{"formula": "ZrSe2 monolayer on a polar CuBiP2Se6 monolayer", "case": "√3×√3 on 1×1 cells, rotated by 30°, the polar layer strained to fit, the polar layer's dipole towards ZrSe2, which lies on its side with the Cu", "xc": "r2SCAN+rVV10", "remark": "not checked against measurements", "interlayer binding energy [meV/Å²]": 17.33, "interlayer spacing between the facing atomic planes [Å]": 3.160, "electrostatic potential step (vacuum above minus below) [V]": 0.178, "electron transfer from the polar layer to ZrSe2 [×10¹² cm⁻²]": 2.66}
{"formula": "surface reaction RhCl2_ads → RhCl_ads + Cl_ads on Rh(211) with 3.7 × 10¹⁴ cm⁻² of preadsorbed P", "case": "1.07 nm² cell", "xc": "RPBE//rev-vdW-DF2", "remark": "this method puts whole depositions too far uphill", "reaction energy (each species adsorbed separately) [eV]": -0.59}